Simulation summary

When WMo₂VTe₈ (Pm, #6) is calculated with PBE, the theoretical VBM–CBM gap is 0.0 eV.